DFT results

With r2SCAN+rVV10, we obtain for rhombohedral vanadium disulfide [R3̄m] (in the NbS₂ lattice) a density of states N(E) averaged over approximately E_F ± 0.2 eV of 0.349 states/eV per atom, an avg. Fermi velocity v_F of 1.234 10⁵ m/s, a spin polarisation in the vicinity of the Fermi level of 96.66 % and a maximum local spin moment of 1.184 μB.

With PET-OMAD-S (machine-learned potential), we obtain for rhombohedral Ga₅NAs₄ [R3m] a lowest zone-center optical phonon frequency (negative if imaginary) of 41.65 cm⁻¹.